First-principles data

tetragonal LaYAl [I4mm] | DFT (r2SCAN) | interband contribution to ε2 at 0.5 eV 84 | interband contribution to ε2 at 0.75 eV 53 | interband contribution to ε2 at 1 eV 44 | interband contribution to ε2 at 1.25 eV 32 | interband contribution to ε2 at 1.5 eV 21 | interband contribution to ε2 at 2 eV 19
monoclinic C₂H₅O₆P [P2₁/c] | r²SCAN+rVV10 | closest H–O contact distance 1.01 angstrom | closest C–H contact distance 1.09 angstrom | closest C–O contact distance 1.23 angstrom | closest P–O contact distance 1.50 angstrom
monoclinic CsRbAuSb [P2₁/m] | r²SCAN+rVV10 | mean Bader atomic volume of cesium 40.1 Å³ | mean Bader atomic volume of rubidium 30.7 Å³ | mean Bader atomic volume of gold 34.5 Å³ | mean Bader atomic volume of antimony 49.4 Å³
CrVO4-type TiPO4 [Cmcm] | r²SCAN+U shifted to the HSE06 gap | photon energy hν at the 1 per micron onset of direct absorption 3.45 eV | theoretical energy difference ΔE (absorption onset minus band gap) 0.21 eV | photon energy hν at the 10 per micron onset of direct absorption 5.12 eV | α at 589 nm (direct transitions only) 0.00 per μm | limiting efficiency of a 0.5-micrometre-thick solar cell based on the direct absorption spectrum 1.0 %
cubic Nb₆AlSn [Pm3̄] | DFT (r2SCAN) | average Bader charge of Nb 0.18 e | average Bader charge of Al -0.01 e | average Bader charge of Sn -1.07 e
tetragonal RaY₂PdO₅ [P4/mbm] | DFT (r2SCAN) | closest Pd–O contact distance 2.01 angstrom | closest Y–O contact distance 2.24 angstrom | closest Ra–O contact distance 2.95 angstrom
C6H16Cl2N2O3 [P21] | r²SCAN+rVV10 | electron mass in a direction 22° away from the perpendicular to the b–c plane 0.97 m_0 | effective electron mass at 22° to the c direction 1.1 m_0 | electron effective mass along b 1.2 m_0
monoclinic SrIrGa [C2/m] | DFT (r2SCAN) | unscreened free-electron (Drude) plasma energy 3.74 eV | unscreened plasma energy (minimum over polarisation directions) 2.26 eV | lowest volume plasmon energy Ep 12.33 eV | solar absorptance αs (opaque) 50 % | luminous transmittance of a 10 nm thick film 29 % | spectral extent of optical hyperbolicity 0.00 eV